According to DFT (PBEsol), purple plague (AuAl2) (Fm-3m) (on the lattice of AuGa2) has an avg. NN distance r$_{NN}$ of 2.634 Å and an average distance from the Al site to its 4 nearest neighbors of 2.634 Å.

At the DFT (PBEsol) level, ZnTe (+3% biaxial strain in the (001) plane, other dimensions held) shows an avg. NN distance r$_{NN}$ of 2.679 Å, a minimum distance from Te to its nearest neighbors of 2.679 Å and a largest Te–ligand distance in the first coordination shell of 2.679 Å.

At the DFT (PBEsol) level, MgO (+1.5% shear strain between [110] and [001]) shows an avg. NN distance r$_{NN}$ of 2.108 Å, a minimum distance from Mg to its nearest neighbors of 2.108 Å and a largest Mg–ligand distance in the first coordination shell of 2.108 Å.

At the DFT (PBEsol) level, NbTiCN (#156) (on the lattice of NbMoCN) shows an avg. NN distance r$_{NN}$ of 2.174 Å and an average distance from the Ti site to its 6 nearest neighbors of 2.157 Å.

According to DFT (PBEsol), Ti$_{2}$Ag (#139) (on the lattice of Ti2Cd) has an avg. NN distance r$_{NN}$ of 2.812 Å and an average distance from the Ag site to its 12 nearest neighbors of 2.984 Å.

According to DFT (PBEsol), Ti$_{2}$CN (#123) (on the lattice of Zr2CN) has an avg. NN distance r$_{NN}$ of 2.307 Å and an average distance from the Ti site to its 6 nearest neighbors of 2.307 Å.

According to DFT (PBEsol), Ba$_{2}$N (#166) (+3% biaxial strain in the (0001) plane, other dimensions held) has an avg. NN distance r$_{NN}$ of 2.751 Å, a minimum distance from Ba to its nearest neighbors of 2.751 Å and a largest Ba–ligand distance in the first coordination shell of 2.751 Å.

According to DFT (PBEsol), AlBP$_{2}$ (#115) (on the lattice of GaBP2) has an avg. NN distance r$_{NN}$ of 2.100 Å and an average distance from the Al site to its 4 nearest neighbors of 2.298 Å.

At the DFT (PBEsol) level, AgCuAl2 (Fm-3m) (on the lattice of RhCuAl2) shows an avg. NN distance r$_{NN}$ of 2.573 Å and an average distance from the Ag site to its 8 nearest neighbors of 2.573 Å.

According to DFT (PBEsol), ZrSi (#62) (on the lattice of TiSi) has an avg. NN distance r$_{NN}$ of 2.452 Å and an average distance from the Zr site to its 7 nearest neighbors of 2.607 Å.

At the DFT (PBEsol) level, YCuO2 (R-3m) (on the lattice of LaCuO2) shows an avg. NN distance r$_{NN}$ of 1.981 Å and an average distance from the Y site to its 6 nearest neighbors of 2.405 Å.

At the DFT (PBEsol) level, 1T-PdTe$_{2}$ (+1.6% biaxial strain in the (0001) plane, other dimensions held) shows an avg. NN distance r$_{NN}$ of 2.717 Å, a minimum distance from Te to its nearest neighbors of 2.717 Å and a largest Te–ligand distance in the first coordination shell of 2.717 Å.

At the DFT (PBEsol) level, ordered Ga$_{0.5}$Al$_{0.5}$P (#115) (+2% biaxial strain in the (001) plane, other dimensions held) shows an avg. NN distance r$_{NN}$ of 2.392 Å, a minimum distance from Ga to its nearest neighbors of 2.393 Å and a largest Ga–ligand distance in the first coordination shell of 2.393 Å.

According to DFT (PBEsol), ordered Mg$_{0.5}$Zn$_{0.5}$O (#160) (+1.5% biaxial strain in the (0001) plane, other dimensions held) has an avg. NN distance r$_{NN}$ of 1.985 Å, a minimum distance from Zn to its nearest neighbors of 1.981 Å and a largest Zn–ligand distance in the first coordination shell of 2.004 Å.

According to DFT (PBEsol), ordered Ga$_{0.5}$Al$_{0.5}$N (#156) (on the lattice of InAlN2) has an avg. NN distance r$_{NN}$ of 2.021 Å and an average distance from the Ga site to its 4 nearest neighbors of 2.050 Å.

According to DFT (PBEsol), rock-salt SrS (Fm-3m) (+3% shear strain between [001] and [110]) has an avg. NN distance r$_{NN}$ of 2.984 Å, a minimum distance from Sr to its nearest neighbors of 2.984 Å and a largest Sr–ligand distance in the first coordination shell of 2.984 Å.

At the DFT (PBEsol) level, NaSnSi (#129) (on the lattice of NaAlSi) shows an avg. NN distance r$_{NN}$ of 2.767 Å and an average distance from the Sn site to its 4 nearest neighbors of 2.745 Å.

At the DFT (r2SCAN) level, cristobalite-type BPO4 (I-4) (+3% biaxial strain in the (100) plane, other dimensions held) shows an avg. NN distance r$_{NN}$ of 1.481 Å.

At the DFT (PBEsol) level, WMoCAl (P3m1) (on the lattice of WMoCSi) shows an avg. NN distance r$_{NN}$ of 2.256 Å and an average distance from the Al site to its 6 nearest neighbors of 2.590 Å.

According to DFT (PBEsol), InScN2 (P3m1) (on the lattice of InAlN2) has an avg. NN distance r$_{NN}$ of 2.017 Å and an average distance from the Sc site to its 4 nearest neighbors of 2.004 Å.

At the DFT (PBEsol) level, TaVCN (#156) (on the lattice of TaNbCN) shows an avg. NN distance r$_{NN}$ of 2.042 Å and an average distance from the V site to its 4 nearest neighbors of 2.025 Å.

According to DFT (PBEsol), bcc K (remark: doubtful) has an avg. NN distance r$_{NN}$ of 4.513 Å, a cell parameter a of 5.211 Å and an average distance from the K site to its 8 nearest neighbors of 4.513 Å. In the lab, it shows a = 5.321 Å (bcc, 293 K).

According to DFT (PBEsol), TiCoAs (#216) (on the lattice of TiCoSb) has an avg. NN distance r$_{NN}$ of 2.519 Å and an average distance from the As site to its 4 nearest neighbors of 2.519 Å.

At the DFT (r2SCAN) level, Pd$_{2}$CuIn (#187) (on the lattice of Ag2CuIn) shows an avg. NN distance r$_{NN}$ of 2.820 Å and an average distance from the Pd site to its 12 nearest neighbors of 2.917 Å.

According to DFT (PBEsol), cubic ReO$_{3}$ (+2.4% biaxial strain in the (001) plane, other dimensions held) has an avg. NN distance r$_{NN}$ of 1.896 Å, a minimum distance from Re to its nearest neighbors of 1.873 Å and a largest Re–ligand distance in the first coordination shell of 1.918 Å.

At the DFT (r2SCAN) level, vacancy-ordered double perovskite Cs$_{2}$TiCl$_{6}$ (+1.6% biaxial strain in the (001) plane, other dimensions held) shows an avg. NN distance r$_{NN}$ of 2.652 Å, a minimum distance from Cl to its nearest neighbors of 2.354 Å and a largest Cl–ligand distance in the first coordination shell of 2.360 Å.

At the DFT (PBEsol) level, WVN2 (P-6m2) (on the lattice of TaVN2) shows an avg. NN distance r$_{NN}$ of 2.130 Å and an average distance from the W site to its 6 nearest neighbors of 2.158 Å.

According to DFT (r2SCAN), Ti$_{2}$RuAl$_{5}$ (#123) (on the lattice of W2RuAl5) has an avg. NN distance r$_{NN}$ of 2.685 Å and an average distance from the Ti site to its 12 nearest neighbors of 2.758 Å.

At the DFT (PBEsol) level, RuCu2 (I4/mmm) (on the lattice of RuAl2) shows an avg. NN distance r$_{NN}$ of 2.589 Å and an average distance from the Cu site to its 14 nearest neighbors of 2.784 Å.

According to rev-vdW-DF2, BN (Fmm2) (+1% biaxial strain in the (010) plane, other dimensions held) has an avg. NN distance r$_{NN}$ of 1.465 Å, a minimum distance from N to its nearest neighbors of 1.465 Å and a largest N–ligand distance in the first coordination shell of 1.465 Å.

At the DFT (PBEsol) level, HT-lithium cobalt oxide (+1.5% biaxial strain in the (0001) plane, other dimensions held) shows an avg. NN distance r$_{NN}$ of 1.968 Å, a minimum distance from Co to its nearest neighbors of 1.921 Å and a largest Co–ligand distance in the first coordination shell of 1.921 Å.

At the DFT (r2SCAN) level, WSiN$_{2}$ (#156) (on the lattice of WAlN2) shows an avg. NN distance r$_{NN}$ of 1.846 Å and an average distance from the Si site to its 4 nearest neighbors of 1.777 Å.